Computed values

Crystal; Symmetry; Theory; Total magnetic moment per atom [μB/atom]
Ca3Ti3Cu4; Pmmn; r2SCAN meta-GGA; 0.00
Mg3TiSe5; P-4m2; r2SCAN+rVV10; 0.00